Calculated properties

Calculations on V$_{N}$-C$_{Si}$ in β-trisilicon tetranitride (charge 0, spin 1/2, on the N site with 3 Si at a mean 1.73 Å, about Cs symmetry, nucleus: Si with 4 N at 1.72 to 1.76 Å, 2.83 Å from the atom with the most spin, mean of 2 alike) with DD-PBE0 on HSE06 geometries (remark: the isotropic part lacks core polarization) yield a ²⁹Si a$_{iso}$ of -41.3 MHz and an axial component b of the ²⁹Si hyperfine tensor (A∥ = a + 2b) of -2.42 MHz.
Calculations on Co$_{i}$-Al$_{Si}$ in elemental silicon (charge 0, spin 1, about C3v symmetry, nucleus: Si with 4 Si at 2.36 to 2.39 Å and 1 Co at 2.77 Å, 2.77 Å from the atom with the most spin, mean of 3 alike) with PBEsol on HSE06 geometries (remark: the isotropic part lacks core polarization) yield a ²⁹Si a$_{iso}$ of -9.57 MHz and an axial component b of the ²⁹Si hyperfine tensor (A∥ = a + 2b) of -1.28 MHz.
With DD-PBE0 on HSE06 geometries, we obtain for C on Si's site next to Sn on Si's site in α-quartz SiO2 in P3221 (charge +1, spin 1/2, about C1 symmetry, nucleus: Si with 4 O at 1.60 to 1.67 Å, 1.67 Å from the atom with the most spin) (remark: the isotropic part lacks core polarization) a ²⁹Si a$_{iso}$ of 40.5 MHz and an axial component b of the ²⁹Si hyperfine tensor (A∥ = a + 2b) of -0.80 MHz.
Calculations on B on C's site in 4H-SiC in P63mc (4H polytype, charge 0, spin 1/2, on the quasi-cubic site of C, about C1 symmetry, nucleus: Si with 3 C at 1.89 to 1.90 Å and 1 B at 1.92 Å, 1.92 Å from the atom with the most spin, mean of 2 alike) with DD-PBE0 on HSE06 geometries (remark: the isotropic part lacks core polarization) yield a ²⁹Si a$_{iso}$ of 18.5 MHz and an axial component b of the ²⁹Si hyperfine tensor (A∥ = a + 2b) of 0.32 MHz.